Simulation summary

Cd3SeTe2 in P3m1, #156, neutral Te vacancy defect (VTe) (site 1 of 4), 36-atom cell, μi = μi(pure element); SevenNet-l3i5 (machine-learned potential); formation energy: 2.37 eV
ordered CdSe0.75S0.25 in P-43m, #215, neutral Se vacancy defect (VSe), 32-atom cell, μi = μi(pure element); PET-OMat-S (machine-learned potential); formation energy: 2.67 eV